Relaxed structures from a DFT study of Zn on Al's site at the Al core of the 90° Shockley partial in AlAs (F-43m)

They can include metastable forms and reference structures, such as a clean host or a free molecule. Learned potentials proposed many of the starting structures, and made any amorphous part.

The defect in the dipole's cell (Al287As288Zn, charge -1), relaxed in r2SCAN:
576
Lattice="19.6482 -19.728 0.0167 22.0094 19.728 -0.0284 0 0 16.0645" pbc="T T T"
As 10.982 -10.288 0.012
As 17.975 -10.272 0.008
As 24.897 -10.243 0.006
Al 20.299 -9.451 0.008
Al 27.206 -9.439 0.002
As 20.336 -6.99 0.016
As 27.226 -6.993 0.015
Al 15.71 -6.157 0.004
Al 22.657 -6.157 0.013
Al 29.535 -6.197 0.03
Al 8.611 -6.148 0.011
As 29.587 -3.752 0.035
As 8.524 -3.687 0.01
As 15.84 -3.694 0.003
As 22.777 -3.7 0.02
Al 18.206 -2.875 0.012
Al 25.1 -2.857 0.005
As 3.504 -0.41 0.013
As 18.552 -0.429 0.002
As 25.417 -0.411 0.011
Al 20.882 0.42 -0.004
Al 7.923 0.46 0.037
As 28.188 2.831 0.01
As 35.476 2.835 -0.001
As 21.188 2.871 0.009
As 14.415 3.028 0.013
Al 23.526 3.705 0.006
Al 9.875 3.816 -0.002
Al 16.703 3.766 0.02
As 30.639 6.078 0.02
As 16.76 6.204 0.017
As 23.633 6.168 0.005
Al 32.973 6.941 -0.014
Al 12.166 7.014 0
Al 19.058 7.008 0.008
Al 25.966 6.983 0.007
As 12.154 9.446 -0.005
As 19.07 9.458 0.003
As 25.997 9.45 -0.003
Al 14.461 10.236 0.026
Al 21.371 10.286 -0.006
Al 28.326 10.266 0
As 21.328 12.745 -0.019
As 28.299 12.737 -0.016
Al 16.722 13.494 -0.01
Al 23.634 13.57 -0.021
Al 30.594 3.574 0.056
As 14.431 12.674 0.054
Al 31.899 -3.026 0.184
Al 13.986 0.633 0.289
As 32.407 -0.617 0.65
Al 11.684 0.63 1.458
As 34.722 -0.612 1.723
As 12.267 -3.598 1.886
As 16.988 -16.842 1.996
Al 19.297 -16.015 2.001
As 19.176 -13.557 2.008
As 26.062 -13.51 1.994
Al 14.468 -12.773 2.01
Al 21.485 -12.736 2.008
As 14.47 -10.285 2.011
As 21.45 -10.277 2.014
As 28.334 -10.259 2.009
Al 16.806 -9.454 2.017
Al 30.652 -9.507 2.02
Al 9.824 -9.421 2.024
Al 23.755 -9.439 2.017
As 30.642 -7.082 2.022
As 16.848 -6.981 2.027
As 23.785 -6.986 2.021
As 9.84 -6.923 2.017
Al 19.188 -6.164 2.025
Al 26.096 -6.17 2.018
Al 12.191 -6.087 1.962
As 5.037 -3.673 2.014
As 19.315 -3.7 2.036
As 26.183 -3.714 2.018
Al 35.141 -3.032 1.988
Al 21.657 -2.863 2.025
Al 28.494 -2.916 2.025
Al 7.36 -2.799 2.046
Al 14.707 -2.826 2.003
As 28.756 -0.457 1.959
As 21.952 -0.41 2.031
Al 4.652 0.426 2.031
Al 24.294 0.435 2
Al 39.371 0.434 1.955
As 4.227 2.871 1.988
As 10.979 2.95 1.964
As 17.772 2.865 2.025
As 24.67 2.882 2.022
Al 34.181 3.571 1.996
Al 20.076 3.703 2.025
Al 27.045 3.68 2.016
Al 6.478 3.775 1.971
Al 13.246 3.818 1.999
As 34.139 6.074 1.99
As 13.3 6.247 2.022
As 20.18 6.163 2.017
As 27.129 6.153 2.018
Al 29.482 6.941 2.029
Al 8.707 7.037 1.978
Al 15.613 6.997 2.024
Al 22.491 6.998 2.014
As 15.617 9.435 2.027
As 29.511 9.435 2.009
As 22.523 9.461 2.005
Al 17.914 10.256 2.013
Al 24.84 10.288 2.003
As 17.875 12.705 2.004
As 24.812 12.754 1.991
Al 20.163 13.548 1.993
Al 27.133 13.588 1.994
As 20.054 16.004 1.973
Al 22.337 16.849 1.969
As 22.042 19.307 1.954
Al 32.936 -6.301 2.105
As 15.268 -0.428 2.088
Al 17.545 0.407 2.053
As 31.745 2.762 2.116
As 32.89 -3.874 2.22
As 7.035 -0.343 2.152
Al 31.018 0.386 2.396
As 11.816 -0.403 3.726
Al 35.745 0.409 3.817
Al 11.193 -2.776 3.944
As 38.137 -0.421 3.883
Al 27.685 0.405 3.945
As 20.444 -16.851 4.012
Al 22.739 -16.02 4.018
As 15.675 -13.568 4.013
As 22.628 -13.564 4.019
Al 18.001 -12.743 4.015
Al 24.921 -12.729 4.019
As 10.988 -10.286 4.026
As 17.976 -10.278 4.021
As 24.881 -10.281 4.024
Al 20.299 -9.455 4.023
Al 27.183 -9.477 4.02
Al 13.312 -9.415 4.015
As 20.338 -6.994 4.029
As 27.18 -7.044 4.028
As 13.336 -6.922 4.004
Al 29.499 -6.328 4.029
Al 22.656 -6.158 4.028
Al 15.694 -6.131 4.037
Al 8.681 -6.022 4.025
As 29.478 -3.915 4.016
As 36.288 -3.771 4.013
As 22.775 -3.7 4.032
As 8.712 -3.5 4.027
Al 3.794 -2.877 4.011
Al 18.18 -2.858 4.047
Al 25.098 -2.873 4.025
As 3.45 -0.424 3.985
As 25.368 -0.417 4.021
Al 1.134 0.424 3.981
As 28.197 2.837 4.046
As 14.329 2.866 3.985
As 21.199 2.875 4.037
As 35.454 2.854 3.978
As 7.564 3.024 3.994
Al 16.631 3.686 4.023
Al 23.53 3.714 4.028
Al 37.793 3.695 3.968
Al 9.857 3.81 3.978
As 16.726 6.141 4.026
As 9.856 6.249 3.975
As 23.643 6.179 4.023
Al 32.983 6.947 4.005
Al 12.156 7.031 4.024
Al 19.031 6.971 4.024
Al 25.975 7.002 4.02
As 19.057 9.425 4.016
As 12.15 9.461 4.027
As 26.019 9.476 4.011
Al 14.468 10.21 4.042
Al 21.358 10.266 4.014
Al 28.352 10.311 4.008
As 21.319 12.725 4.001
As 28.359 12.802 3.997
Al 16.724 13.504 4.014
Al 23.623 13.554 3.997
As 23.504 16.012 3.981
Al 18.883 16.852 3.963
As 15.795 -3.661 4.057
As 18.546 -0.414 4.116
Al 14.106 0.394 4.073
Al 20.883 0.423 4.071
Al 30.616 3.61 4.117
As 30.641 6.1 4.062
As 14.454 12.638 4.067
Al 31.699 -3.049 4.218
Al 8.052 0.626 4.239
As 31.172 -0.631 4.724
Al 10.36 0.618 5.387
As 28.893 -0.611 5.818
As 34.845 -0.482 5.852
Al 39.291 0.417 5.914
As 10.982 2.946 5.948
As 21.996 19.311 5.941
As 16.956 -16.854 6.01
Al 19.273 -16.026 6.02
As 19.163 -13.565 6.027
As 26.058 -13.515 6.039
Al 14.508 -12.73 6.026
Al 21.475 -12.743 6.03
As 14.488 -10.254 6.022
As 21.442 -10.283 6.034
As 28.334 -10.26 6.029
Al 9.826 -9.418 6.032
Al 16.823 -9.444 6.031
Al 23.748 -9.45 6.032
As 16.865 -6.978 6.034
As 23.773 -6.998 6.039
As 9.839 -6.923 6.028
Al 19.202 -6.162 6.04
Al 26.086 -6.202 6.042
Al 12.183 -6.072 6.029
As 26.156 -3.752 6.041
As 5.005 -3.709 6.012
As 19.333 -3.703 6.046
As 12.242 -3.58 6.039
Al 28.473 -3.031 6.021
Al 21.676 -2.865 6.049
Al 35.129 -2.944 6.001
Al 7.313 -2.817 6.01
As 6.739 -0.415 6.029
Al 4.468 0.415 6.03
As 4.214 2.877 6.015
As 17.742 2.862 6.041
As 24.668 2.887 6.041
Al 13.268 3.738 5.996
Al 20.06 3.693 6.04
Al 27.029 3.697 6.033
Al 34.273 3.684 6.024
Al 6.478 3.767 6.024
As 13.289 6.186 6.016
As 20.17 6.155 6.035
As 27.126 6.165 6.032
As 34.195 6.154 6.01
Al 8.707 7.03 5.99
Al 15.599 6.967 6.033
Al 22.485 6.988 6.031
Al 29.47 6.979 6.045
As 15.615 9.405 6.041
As 22.516 9.45 6.023
As 29.506 9.46 6.022
Al 17.91 10.238 6.023
Al 24.834 10.272 6.02
As 17.878 12.685 6.011
As 24.798 12.734 6.006
Al 20.157 13.551 6.003
Al 27.117 13.561 6
As 20.039 16.012 5.977
Al 22.322 16.853 5.981
Al 30.647 -9.487 6.052
As 30.639 -7.056 6.059
Al 32.947 -6.302 6.083
As 32.914 -3.871 6.135
Al 14.655 -2.801 6.083
As 22.01 -0.416 6.066
Al 17.367 0.417 6.113
Al 24.338 0.437 6.05
As 31.942 2.828 6.125
As 14.98 -0.353 6.225
Al 32.615 0.437 6.364
As 10.196 -0.403 7.681
Al 35.958 0.38 7.846
Al 10.823 -2.786 7.941
Al 9.867 3.798 7.938
As 20.431 -16.854 8.031
Al 22.73 -16.023 8.039
As 15.677 -13.564 8.036
As 22.63 -13.561 8.038
Al 18.001 -12.739 8.04
Al 24.916 -12.692 8.035
As 10.989 -10.274 8.045
As 17.977 -10.272 8.043
As 24.896 -10.245 8.041
Al 20.301 -9.45 8.045
Al 13.319 -9.429 8.036
Al 27.206 -9.442 8.041
As 13.359 -6.946 8.023
Al 15.713 -6.151 8.046
Al 8.606 -6.145 8.035
As 36.285 -3.797 7.991
As 8.513 -3.687 8.025
Al 3.797 -2.879 8.024
As 3.393 -0.433 8.043
As 25.557 -0.414 7.988
As 38.275 -0.435 7.959
Al 1.067 0.413 8.017
Al 7.898 0.412 7.986
Al 27.952 0.413 7.987
As 35.47 2.822 8.016
As 7.626 2.885 7.997
As 28.24 2.86 8.013
As 14.401 3.009 8.03
Al 37.788 3.695 8.006
Al 16.688 3.757 8.047
As 30.647 6.123 8.043
As 9.848 6.233 7.992
As 16.751 6.196 8.048
As 23.632 6.165 8.043
Al 12.156 7.005 8.019
Al 19.048 7.003 8.042
Al 25.967 6.976 8.046
Al 32.988 6.96 8.024
As 12.149 9.439 8.035
As 25.996 9.443 8.032
As 19.062 9.453 8.039
Al 14.464 10.203 8.045
Al 21.363 10.281 8.029
Al 28.324 10.265 8.035
As 21.316 12.739 8.017
As 28.295 12.732 8.016
Al 16.722 13.487 8.011
Al 23.621 13.559 8.012
As 23.5 16.017 7.996
Al 18.885 16.83 7.989
As 20.343 -6.987 8.052
As 27.229 -6.993 8.051
Al 22.665 -6.153 8.053
Al 29.541 -6.2 8.066
As 15.841 -3.691 8.051
As 22.8 -3.692 8.056
As 29.602 -3.743 8.062
Al 18.208 -2.872 8.061
Al 25.132 -2.86 8.058
As 18.554 -0.426 8.078
Al 20.894 0.418 8.067
As 21.188 2.871 8.053
Al 30.637 3.639 8.09
Al 23.526 3.704 8.053
As 14.445 12.633 8.063
Al 31.93 -3.027 8.194
Al 13.954 0.616 8.31
As 32.483 -0.621 8.579
Al 11.602 0.668 9.362
As 34.781 -0.625 9.725
As 12.229 -3.548 9.921
As 10.984 2.983 9.932
As 16.97 -16.852 10.037
Al 19.28 -16.022 10.043
As 19.172 -13.562 10.046
As 26.064 -13.521 10.026
Al 14.47 -12.773 10.046
Al 21.482 -12.736 10.047
As 14.474 -10.284 10.045
As 21.455 -10.276 10.05
As 28.334 -10.27 10.047
As 9.837 -6.921 10.043
Al 12.177 -6.053 9.998
As 5.003 -3.707 10.041
Al 35.14 -3.05 10.012
Al 7.321 -2.846 10.048
Al 14.683 -2.831 10.04
As 6.924 -0.424 10.027
Al 4.581 0.4 10.012
Al 24.427 0.414 10.04
Al 39.307 0.418 10.008
As 4.243 2.862 10.018
As 24.698 2.871 10.047
Al 34.173 3.563 10.029
Al 6.506 3.76 9.993
Al 13.249 3.833 10.004
As 27.142 6.135 10.046
As 34.148 6.071 10.021
As 13.299 6.257 10.045
Al 8.711 7.021 10.006
Al 22.484 6.991 10.05
As 29.512 9.436 10.043
As 22.514 9.453 10.039
Al 17.907 10.263 10.046
Al 24.832 10.274 10.037
As 17.862 12.714 10.039
As 24.795 12.737 10.024
Al 20.15 13.553 10.026
Al 27.114 13.563 10.025
As 20.032 16.009 10.008
Al 22.316 16.849 10.004
As 21.993 19.305 10.009
Al 16.81 -9.453 10.053
Al 30.642 -9.494 10.057
Al 9.826 -9.419 10.058
Al 23.761 -9.434 10.053
As 30.63 -7.065 10.071
As 16.857 -6.98 10.063
As 23.8 -6.98 10.057
Al 32.946 -6.348 10.103
Al 19.198 -6.162 10.062
Al 26.112 -6.155 10.06
As 19.337 -3.698 10.073
As 26.226 -3.7 10.064
Al 21.686 -2.858 10.067
Al 28.548 -2.895 10.086
As 15.191 -0.424 10.15
As 22.044 -0.41 10.06
As 28.857 -0.443 10.056
Al 17.492 0.409 10.108
As 31.75 2.799 10.117
As 17.752 2.865 10.06
Al 20.063 3.701 10.061
Al 27.074 3.656 10.063
As 20.17 6.16 10.051
Al 29.489 6.944 10.071
Al 15.611 7.002 10.054
As 15.613 9.438 10.064
As 32.917 -3.951 10.185
Al 31.149 0.39 10.333
As 11.543 -0.329 11.769
As 38.09 -0.419 11.949
Al 35.622 0.339 11.912
As 20.453 -16.853 12.045
Al 22.753 -16.026 12.045
As 15.665 -13.59 12.048
Al 24.93 -12.719 12.047
Al 13.309 -9.414 12.043
As 13.332 -6.916 12.027
As 8.676 -3.534 12.041
Al 3.791 -2.882 12.042
Al 11.122 -2.776 11.987
As 3.472 -0.424 12.035
Al 1.137 0.418 12.023
Zn 7.556 0.658 12.04
As 35.418 2.811 12.018
As 14.297 2.881 12.013
As 7.624 3.028 12.021
Al 37.756 3.664 12.008
Al 9.899 3.791 11.956
As 9.868 6.23 12.012
Al 32.986 6.936 12.04
Al 12.16 7.041 12.048
Al 25.98 6.987 12.049
As 19.05 9.43 12.05
As 26.017 9.462 12.04
Al 21.353 10.269 12.046
Al 28.349 10.298 12.044
As 21.311 12.729 12.034
As 28.348 12.786 12.028
Al 23.616 13.555 12.029
As 23.497 16.014 12.013
Al 18.865 16.867 12.004
As 22.638 -13.566 12.051
Al 17.99 -12.754 12.051
As 10.989 -10.291 12.059
As 17.977 -10.287 12.055
As 24.897 -10.267 12.056
Al 20.3 -9.457 12.057
Al 27.2 -9.448 12.055
As 20.35 -6.995 12.062
As 27.215 -7.006 12.067
Al 22.67 -6.152 12.065
Al 29.521 -6.213 12.078
Al 15.693 -6.132 12.068
Al 8.669 -6.046 12.051
As 29.558 -3.783 12.103
As 36.269 -3.758 12.063
As 15.793 -3.662 12.085
As 22.811 -3.696 12.068
Al 18.182 -2.86 12.073
Al 25.142 -2.856 12.083
As 32.279 -0.621 12.135
As 18.549 -0.415 12.133
As 25.499 -0.413 12.073
Al 13.977 0.421 12.092
Al 20.903 0.417 12.077
As 28.217 2.828 12.09
As 21.202 2.871 12.06
Al 16.616 3.689 12.056
Al 23.542 3.7 12.056
As 16.716 6.146 12.062
As 30.648 6.089 12.095
As 23.645 6.167 12.05
Al 19.024 6.974 12.056
As 12.149 9.47 12.057
Al 14.467 10.224 12.079
As 14.442 12.65 12.107
Al 16.71 13.52 12.052
Al 31.838 -2.96 12.159
Al 27.886 0.356 12.184
Al 30.619 3.591 12.154
Al 10.913 0.653 13.866
As 16.954 -16.858 14.044
Al 19.273 -16.031 14.048
As 14.482 -10.27 14.047
As 5.016 -3.704 14.043
Al 7.335 -2.843 14.043
Al 4.59 0.409 14.047
Al 39.291 0.409 13.952
As 4.251 2.869 14.036
As 10.99 3.035 14.022
Al 6.509 3.777 14.043
Al 13.317 3.783 14.047
As 34.18 6.115 14.046
Al 8.717 7.029 14.023
Al 24.836 10.272 14.047
As 17.873 12.698 14.047
As 24.801 12.737 14.034
Al 20.154 13.56 14.038
Al 27.121 13.563 14.032
As 20.037 16.02 14.013
Al 22.324 16.858 14.018
As 22.013 19.316 13.992
As 19.166 -13.568 14.058
As 26.069 -13.508 14.068
Al 14.491 -12.75 14.054
Al 21.479 -12.742 14.058
As 21.451 -10.28 14.065
As 28.343 -10.258 14.06
Al 16.816 -9.453 14.06
Al 30.649 -9.467 14.08
Al 9.824 -9.426 14.065
Al 23.757 -9.436 14.061
As 16.863 -6.988 14.06
As 23.795 -6.981 14.072
As 30.642 -7.036 14.088
As 9.833 -6.928 14.06
Al 32.942 -6.258 14.126
Al 19.201 -6.167 14.066
Al 26.109 -6.154 14.074
Al 12.178 -6.082 14.054
As 19.334 -3.709 14.067
As 26.228 -3.707 14.089
As 12.233 -3.582 14.053
Al 21.677 -2.868 14.067
Al 35.125 -2.907 14.067
Al 14.649 -2.801 14.106
Al 28.528 -2.805 14.096
As 29.117 -0.453 14.12
As 34.867 -0.458 14.058
As 6.928 -0.414 14.08
As 22.015 -0.421 14.071
Al 17.345 0.422 14.116
Al 24.347 0.423 14.057
As 17.734 2.864 14.067
As 24.676 2.878 14.068
Al 34.231 3.628 14.061
Al 20.059 3.691 14.061
Al 27.041 3.692 14.073
As 13.296 6.218 14.051
As 20.17 6.154 14.062
As 27.127 6.162 14.064
Al 15.608 6.99 14.073
Al 22.487 6.985 14.056
Al 29.475 6.96 14.082
As 15.613 9.429 14.084
As 22.517 9.449 14.051
As 29.507 9.447 14.057
Al 17.911 10.251 14.058
As 32.906 -3.832 14.176
As 14.927 -0.34 14.221
As 31.899 2.757 14.163
Al 32.442 0.313 14.319
As 10.213 -0.452 15.886
Al 27.783 0.368 15.942
As 13.359 -6.965 16.041
As 36.286 -3.795 16.042
Al 10.858 -2.859 15.998
As 38.308 -0.435 16.021
Al 1.143 0.419 16.037
Al 36.008 0.404 15.966
As 7.631 2.915 16.045
Al 37.791 3.706 16.037
As 9.856 6.245 16.035
As 23.524 16.03 16.025
Al 18.888 16.83 16.034
As 20.448 -16.854 16.053
Al 22.746 -16.026 16.055
As 15.678 -13.558 16.066
As 22.637 -13.563 16.064
Al 18.002 -12.737 16.068
Al 24.919 -12.689 16.063
Al 13.315 -9.446 16.059
Al 3.825 -2.866 16.059
